Calculated properties

We ran r²SCAN on an AuScSi(112̄0) slab (P6̄m2, hexagonal) (4.2 Å film) and found that its surface energy is 1.55 J/m².

We ran PET-OMAD-S (machine-learned potential) on a RhTe₂(100) slab (Pnnm, orthorhombic) (5.4 Å film) and found that its surface energy is 1.07 J/m².

When the (11-20) surface of FeCo (P-6m2) (7.3 Å film) is calculated with EAM (force field), the surface energy is 2.02 J/m².

When a Ga₃Fe(001) slab (P4₂/mnm, tetragonal) (6.6 Å film) is calculated with GGA-PBE (remark: doubtful), the surface energy is 1.70 J/m².